Crystal & Symmetry & Case & Functional & Remark & Result \\
\hline
rutile magnesium difluoride & P4₂/mnm & As at the Mg position & r²SCAN & - & As–F nearest-neighbour bond length for charge -1 2.12 Å; As off-site displacement, q = -1 0.02 Å; As–F nearest-neighbour bond length for charge -2 1.99 Å; As off-site displacement, q = -2 1.11 Å; As–F nearest-neighbour bond length for charge -3 1.99 Å; As off-site displacement, q = -3 1.23 Å \\
gaseous Rh(OMe) & - & name: methoxorhodium & ωB97X-D3(BJ) & - & d(Rh–O) 1.895 Å \\
pristine RuAl(110) & - & surface Ru atom (bonded to 6 Al and 4 Ru, and to Si and I of the adsorbate; 0.2 Å above the adsorbate-free surface's top heavy atom) beside reacted SiH2I2 (split into SiH (on Ru), H (on Ru), I (on Ru) and I (on Al and Ru)), surface coverage 1.00 nm⁻² & r2SCAN ΔSCF on r2SCAN+rVV10 geometries & its lab check passed, but had no case like this; other products may be lower & Ru 3d5/2 relative binding energy (substrate line set to zero) 0.42 eV; ΔBE_initial(Ru 3d5/2) vs. substrate peak 0.38 eV; relaxation contribution to the Ru 3d5/2 chemical shift with respect to the substrate peak 0.04 eV \\
zinc-blende Ge₀.₅Si₀.₅ & - & Mn at the Ge position, chemically ordered model, uncharged defects at 1E20/cm³, 3 unpaired e⁻ per defect & HSE06 (partly with r2SCAN force constants) + T-matrix and Boltzmann transport & the same calculation in r2SCAN missed its lab check; leaves out scattering by the defect's spin or reorientation; rough, as its electronic state depends on the k-points; the real, disordered material conducts heat much less well & mean phonon-defect scattering rate τ⁻¹ at 0.5 THz from the mass perturbation VM alone 0.00056 ns⁻¹; mean phonon-defect scattering rate τ⁻¹ at 1 THz from the mass perturbation VM alone 0.0094 ns⁻¹; mean phonon-defect scattering rate τ⁻¹ at 1.5 THz from the mass perturbation VM alone 0.053 ns⁻¹; mean phonon-defect scattering rate τ⁻¹ at 2 THz from the mass perturbation VM alone 0.21 ns⁻¹; mean phonon-defect scattering rate τ⁻¹ at 3 THz from the mass perturbation VM alone 2.8 ns⁻¹; mean phonon-defect scattering rate τ⁻¹ at 4 THz from the mass perturbation VM alone 7.4 ns⁻¹ \\
gas-phase ion-pair formation e⁻ + (SiMe2OMe)2O → CH3Si(O)(CH3)OCH3⁻ + SiMe2(OMe)⁺ + e⁻ & - & parent molecule: 1,3-dimethoxytetramethyldisiloxane & ωB97M-V//ωB97X-D3(BJ) & not checked against measurements & thermochemical threshold at 0 K 8.86 eV \\
amorphous In-Ga-Zn oxide (In:Ga:Zn = 5:1:3) & - & O atom (bonded to 3 In and 1 Zn; 3.47 Å from the defect) at interstitial H (charge -1; as H on metal; nearest metals In at 2.0 Å, In at 2.1 Å, In at 2.3 Å, Zn at 2.8 Å and Ga at 3.4 Å) & HSE06 on r2SCAN geometries & such values missed their lab check; a learned potential made the glass; usually not the lowest form at this charge & ¹⁷O NMR quadrupolar coupling parameter C_Q 2.28 MHz \\
perovskite cell of 8 SrZrO₃ units with 6 of its strontium atoms replaced by calcium & - & one special quasirandom structure relaxed to zero stress, space group P21/m, pseudocubic a ≤ b ≤ c & LDA & the same calculation in PBEsol on the r2SCAN+rVV10 structure missed its lab check & optical relative permittivity parallel to a 4.63; electronic dielectric constant ε∞ along b 4.69; electronic (ion-clamped) permittivity along c 4.73 \\
zeta-niobia & - & - & RPBE//rev-vdW-DF2 & not checked against measurements; has imaginary modes & heat of formation at 298 K from solid niobium and O₂ gas at 1 bar, with harmonic phonons -2.456 eV per atom \\
amorphous Si₃₆O₇₅H₆ cell representing SiO₂ with one OH per six silicon atoms & - & reaction Si-OH + H2O → Si-OH + H2O of one molecule with one Si-OH bond, at a 1.62 Å scissile bond chosen as representative, where the attacked silicon has 4 O ligands and the leaving oxygen binds 1 H and 1 Si at 118° to the bond & r2SCAN on r2SCAN+rVV10 geometries & not checked against measurements; the glass is a bond-switching model & insertion energy of the intact molecule from the gas phase to a site beside the bond in the empty glass -0.37 eV \\
tetragonal (P42/nmc) Hf0.25Zr0.75O2 with uncompensated vacancies on 6.25% of the O sites & - & stress-free, one quasi-random Zr24Hf8O60 cell & GGA-PBEsol & not checked against measurements & shortest lattice parameter of the pseudocubic cell 5.050 Å; intermediate pseudocubic lattice constant 5.061 Å; largest of the three pseudocubic cell lengths 5.148 Å \\
in-plane P_Se + V_Se pair in a suspended 2H-WSe₂ monolayer & - & - & HSE & a lower bound, as the guest's own compounds aren't counted; not checked against measurements & E_f(q=0) under W-rich conditions with black P as the P reference 2.44 eV; E_f(q=0) under Se-rich conditions with black P as the P reference 4.38 eV \\
non-crystalline In-Zn oxide of metal composition In:Zn = 1:3 & - & In atom (neighbours O at 2.12, 2.13, 2.21, 2.24 and 2.25 Å; nearest metal Zn at 2.90 Å; 4.15 Å from the defect) at an O vacancy (charge +1; the missing O was bonded to 1 In and 3 Zn; nearest metals Zn at 1.8 Å, Zn at 2.0 Å, Zn at 2.4 Å, In at 2.6 Å and Zn at 3.1 Å) & LAK on r2SCAN geometries & not checked against measurements; a learned potential made the glass; it may ionize in a larger cell; the isotropic part lacks core polarization; this form is never the stable one in HSE06 & ¹¹⁵In isotropic hyperfine coupling constant 64.8 MHz; ¹¹⁵In HFCC (smallest-magnitude principal component) 63.7 MHz; ¹¹⁵In hyperfine coupling tensor principal component (intermediate in magnitude) 63.8 MHz; ¹¹⁵In hyperfine coupling tensor principal component (largest in magnitude) 66.9 MHz \\
trinickel aluminide & Pm3̄m & diffusion of interstitial C, highest saddle point along the three-dimensional migration path, C adjacent to 4 Ni and 2 Al & r²SCAN & run without spin, though r2SCAN would give the crystal moments & energy ħω of the lower of the two C modes transverse to the diffusion path (frozen lattice) 48 meV; upper local-mode energy ħω_⊥ of carbon transverse to the path (frozen host) 120 meV \\
PdAl & P213 & (100) surface, outer planes as cut: AlPd/AlPd/Pd/Al at depths of 0.0/1.0/2.4/2.5 Å & rev-vdW-DF2 & not checked against measurements & work function Φ 4.54 eV \\
gaseous Al2(C2H7N2)2(Me)4 (C2H7N2 has SMILES CN(C)[NH-]) & - & from the crystal with space group P-1, 1 formula unit per primitive cell, hypothetical packing copied from the Ga analogue & rev-vdW-DF2 & - & net dipole moment 0.00 D; lowest ω_harm 3 cm⁻¹; mean Al-C bond length 1.972 Å; mean Al-N bond length 1.987 Å \\
initially bare W(110), then modified (added O: 1.2 per nm²) & - & recoil ejection of O from the surface, kick along the outward normal to the O atom, which has 3 O-W bonds to the surface and is outermost, 0.85 nm² cell at 0 K & r2SCAN molecular dynamics & this method missed its lab check on differences between elements' cohesive energies & min. recoil energy required for ejection 7.45 eV; ratio of threshold recoil energy to frozen-atom removal energy 1.02 \\
aqueous equilibrium [WO3(OH)]⁻ + C6H6O2 ⇌ [WO2(C6H4O2)(OH)(H2O)]⁻ & - & ligand, in any protonation state: catecholate & PBE0-D3(BJ)/SMD//B3LYP-D4 with no outer waters & not checked against measurements, and ωB97M-V/SMD's mean absolute error on binding constants is 8.1 log units & log10(Keq) at T = 25 °C 3.0 \\
a-InGaZnO (In:Ga:Zn = 3:1:2) & - & O atom (neighbours Zn at 2.04 Å (which has 4 O), In at 2.07 Å (6 O), In at 2.24 Å (5 O), In at 2.29 Å (5 O); 2.71 Å from the defect) at an O vacancy (charge 0; the missing O was bonded to 3 In; nearest metals In at 1.3 Å, In at 1.9 Å, In at 2.6 Å, In at 3.6 Å and Zn at 3.8 Å) & LAK ΔSCF on r2SCAN geometries & not checked against measurements; a learned potential made the glass & ΔEB(O 1s) with respect to the pristine-film O average -0.24 eV \\
α-cristobalite SiO₂(101) surface with 4.9 single silanol groups/nm² & - & reaction O-SiHMe2* + H → O-SiHMe(CH2)* + H2 (hydrogen abstraction by a radical; following O-H* + SiH2Me2 → O-SiHMe2* + H2; the grafted Si is bonded to one O of the surface), simulation box cross-sectional area: 1.63 nm2 & rev-vdW-DF2//r2SCAN+rVV10 & not checked against measurements & transition-state energy above the adsorbed reactants 0.22 eV; TS energy relative to isolated reactants 0.14 eV; Ea,rev (from adsorbed products) 0.33 eV; overall barrier for reaction and desorption, taken as the largest uphill energy difference from any earlier to any later state 0.22 eV \\
aluminium nitride & P6₃mc & I2 stacking fault on (0001), εzz = +3% (z ∥ plane normal), enthalpy at the corresponding fixed σzz, repeat distance 51 Å & HSE06 on r2SCAN geometries & not checked against measurements & theoretical band gap reduction 0.345 eV; VBM shift relative to the perfect crystal 0.121 eV; ΔEc relative to the perfect crystal (positive = higher in energy) -0.224 eV; theoretical energy gap Eg of the pristine crystal (no fault) 5.416 eV \\
polar orthorhombic (Pca21) ZrO2 with Ce on 9.38% of the cation sites & - & stress-free, one quasi-random Zr29Ce3O64 cell, uniform polarization reversal with oxygen crossing the cation planes, through Pbcm & HSE06 on r2SCAN+rVV10 geometries & not checked against measurements & ferroelectric switching energy barrier 162.8 meV per formula unit \\
gaseous SnF2Cl & - & name: chlorodifluorotin & binary-encounter-Bethe (BEB) theory on Hartree-Fock orbitals with an ωB97M-V threshold & not checked against measurements & E(σ_max) for electron-impact ionization 86 eV \\
reaction Mo((CH3)3CN)(N(CH3)2)2* → Mo((CH3)3CN)(N(CH3)2)* + N(CH3)2* on Si-terminated tetragonal MoSi2(112) & - & - & r2SCAN+rVV10//rev-vdW-DF2 & this method puts whole depositions too far uphill & ΔE_rxn (species adsorbed separately) -0.76 eV \\
hydroxylated α-Al₂O₃(0001) slab bearing 15.3 bridging OH per square nanometer of surface & - & band of the Al-O stretch of OH bonded to two Al (mixed with the bend of OH bonded to two Al; motion of the slab's own bonds; the higher in wavenumber of 2 such; one mode per cell) at the reacting site after the step O-H* + MoOCl4 → O-MoOCl3* + HCl, computational cell 1.4 nm² in area & r2SCAN+rVV10 & the product may have lower forms; less sure, as it couples to atoms that were held & weight of the assigned motion in the band 45 % \\